anti-Ruddlesden-Popper Ca4Sb2O (I4/mmm); MACE-MPA-0+D3(BJ) (machine-learned potential); formation enthalpy: -1.7 eV per atom
HfTi3O8 (C222), at 16 GPa; DFT (PBEsol); theoretical band gap Eg: 2.1 eV
MoTa (Cmmm), (100) plane strained biaxially by +0.75%; DFT (PBE); density of states within about 0.2 eV of the Fermi energy: 0.737 states/eV per atom; ⟨vF⟩: 6.426 10⁵ m/s; strain energy per atom: 2.308 meV atom⁻¹; average in-plane stress (tensile positive): 2.820 GPa
Cd₂MgSe₃ (P3m1), P3m1-type order, 33% pairs of dissimilar atoms; HSE06 hybrid DFT; theoretical smallest direct gap: 1.894 eV